DFT results

At the GFN1-xTB (tight binding) level, Sn2Si3 [Cm, monoclinic] (+2% isotropic strain within the (001) plane) shows a volume of 26.3 Å³/atom.